Computed values

crystal & space group & case & method & theoretical Eg [eV] \\
\hline
BeRb2Cs2AsP & R3m, rhombohedral & (0001) plane strained biaxially by +2.25%, remaining dimensions unchanged & DD-r2SCANH & 2.01 \\
NaLiBe2P2 & P-3m1 & - & optB86b-vdW & 1.56 \\
pyrochlore Zr2Lu2O7 & - & - & TASK & 3.84 \\
Ca2AlN4 & I4/mmm & - & r2SCAN+D3(BJ) & 0.00 \\
Zr2AsP & R3m, rhombohedral & - & HSE & 0.00 \\
Ni4Co4AsP3 & I4mm, tetragonal & pressurized to 2.5 GPa & r2SCAN-L & 0.00 \\
AlB4N5 & I-4, tetragonal & (001) plane strained biaxially by +4.5%, remaining dimensions unchanged & TM & 3.54 \\
K2HOCl & P21/m, monoclinic & +2% strain along the [001] axis, no transverse cell relaxation & PBEsol+D3 & 3.90 \\